a-In-Ga-O (cation ratio In:Ga = 2:1), In atom (bonded to 6 O; 2.46 Å from the defect) at an O vacancy holding two H (charge +2; as one H on metal and a hydroxyl; the missing O was bonded to 1 In and 2 Ga; nearest metals Ga at 2.0 Å, Ga at 2.1 Å, In at 2.4 Å, In at 3.0 Å and Ga at 3.7 Å) by DFT (r2SCAN) (remark: not checked against measurements; a learned potential made the glass; without the cell's charged background, about 0.2 eV higher per unit of positive charge; with the core hole its sign may differ) -> initial-state indium 1s core-electron binding energy minus its mean value in the film without defects -0.10 eV, In 1s binding energy shift without final-state effects, relative to the same atom in the absence of the defect 0.41 eV
reaction Co(iPr-amd)2* → Co(iPr-amd)* + iPr-amd* on Si-terminated CoSi2(111) precovered with 6.1 Co per nm², 1.49 nm² cell, iPr-amd: N,N'-diisopropylacetamidinate by rev-vdW-DF2 (remark: DFT didn't follow the whole path) -> transition-state Co–N bond length for the bond being broken 2.57 Å, TS imaginary mode frequency with a frozen slab (absolute value) 52 cm-1, total net Bader charge of the adsorbed species in the TS geometry -0.43 e, zero-point vibrational energy correction to the forward reaction barrier -0.05 eV
gas-phase dissociative electron attachment e⁻ + ZrCl3(dmae) → ZrCl2(dmae) + Cl⁻, dmae: 2-dimethylaminoethoxo by ωB97M-V//ωB97X-D3(BJ) (remark: not checked against measurements) -> thermochemical threshold at 0 K 1.36 eV
a-Ga-Zn-O (cation ratio Ga:Zn = 5:1), O atom (of a hydroxyl; neighbours Ga at 1.85 Å (which has 4 O), Zn at 2.12 Å (4 O); H at 0.982 Å; 0.98 Å from the defect) at interstitial H (charge +1; as a hydroxyl; nearest metals Ga at 2.3 Å, Zn at 2.4 Å, Zn at 2.8 Å, Ga at 3.0 Å and Ga at 3.3 Å) by LAK ΔSCF on r²SCAN geometries (remark: a learned potential made the glass; without the cell's charged background, about 0.2 eV higher per unit of positive charge) -> XPS chemical shift ΔEb of the O 1s level relative to its mean in the defect-free film 1.23 eV
β-Si3N4(0001) with 6.0 NH2 and 6.0 NH per nm², band of the N-H stretch of hydrogen-bonded NH2 bonded to Si (the higher in wavenumber of 2 such; one mode per cell) at the reacting site after the step N-Hf(NH2)(NMe2)2* + NH3 → N-Hf(NH2)2(NMe2)* + HNMe2 (earlier: Hf(NMe2)4 binds at N-H and loses NMe2 as HNMe2, then NH3 replaces the grafted group's NMe2 with NH2, releasing HNMe2), 1.5 nm² cell by DFT-PBEsol (remark: such values missed their lab check in r2SCAN+rVV10; another conformer than in r2SCAN+rVV10; the product may have lower forms) -> ν̃_harm 3438 cm-1
monoclinic ZrO2 [P21/c], Ge–C defect pair (Ge_Zr–C_O), charge -1, spin 1/2, on the O site with 4 Zr at a mean 2.21 Å, about C1 symmetry, nucleus: Zr with 6 O at 2.07 to 2.29 Å and 1 C at 2.50 Å, 2.5 Å from the atom with the most spin by hybrid DFT (HSE06) (remark: this charge is never the stable one; the isotropic part is numerically unsure by about 3 MHz; the isotropic part lacks core polarization) -> ⁹¹Zr principal hyperfine coupling constant of smallest magnitude -6.90 MHz, ⁹¹Zr hyperfine interaction tensor eigenvalue of second-largest magnitude -7.14 MHz, zirconium-91 principal hyperfine coupling (largest in magnitude) -13.5 MHz
product complex of the gas-phase protolysis Ru(acac)3 + HI → Ru(acac)2I + Hacac, doublet; Hacac: acetylacetone (enol), acac: acetylacetonate by PBE0-D3(BJ)//ωB97X-D3(BJ) (remark: not checked against measurements) -> ΔH(298 K) relative to separated reactants -61.8 kJ/mol
tetragonal SrTiO3, Os dopant on a Ti site (Os_Ti), charge -1, spin 1/2, about C4h symmetry, nucleus: O with 1 Ti at 1.85 Å, 1 Os at 2.02 Å and 4 Sr at 2.77 to 2.80 Å, 2.02 Å from the atom with the most spin, mean of 2 alike by hybrid DFT (HSE06) (remark: some of the distortion may be the host's own) -> principal component of A(¹⁷O) with the smallest absolute value 1.14 MHz, intermediate-magnitude principal value of the ¹⁷O hyperfine tensor -1.58 MHz, ¹⁷O A-tensor eigenvalue of largest magnitude -1.58 MHz, core contribution to the ¹⁷O Fermi contact term 1.14 MHz